Task: estimate the HSE06+D3(BJ) result for TiPtS2Se2 (#164) (at a pressure of 1.5 GPa).
Answer: theoretical band gap 0.0 eV

Q: What does PBEsol give for GaAl2P3 (#44) (ε_biax = +2% in the (001) plane)?
A: The theoretical band gap is 1.2 eV.

Q: What does PBEsol give for SrSeS (#63)?
A: The theoretical band gap is 0.6 eV.

Q: What does HISS give for Mg2Hg2S3Se (R3m) (-3% biaxial strain in the (11-20) plane, other dimensions held)?
A: The theoretical band gap is 1.6 eV.